Calculated properties

| formula | space group | case | functional | remark | most positive stable charge state [e] |
|---|---|---|---|---|---|
| monoclinic HfO2 | P21/c | C on O's site next to interstitial Li | HSE06 | the host may rearrange around C_O–Li_i(+7); C_O–Li_i(+7) may not be converged; shallow levels aren't counted | 7 |